Simulation summary

At the DFT (PBE) level, HfZrW3Ti3Si8 (Pmm2) (biaxially strained by +2.4% in the (001) plane) (remark: doubtful) shows an energy relative to the unstrained cell of 14.31 meV/atom. According to DFT (PBEsol), Co5Pt2Cu (P3m1) (biaxially strained by +0.5% in the (0001) plane) (remark: doubtful) has an energy relative to the unstrained cell of 0.949 meV/atom.